Calculated properties

Cd4OSe2S (Pc) by DFT (r2SCAN) => electron effective mass m* 0.10 m_0
SnNb6S8 (P-3), point defect I_S (6-fold site), 1 out of 16 by vdW-DF3-opt2 (remark: doubtful: it includes the strain energy of another functional's geometry) => ΔE_sub 3.54 eV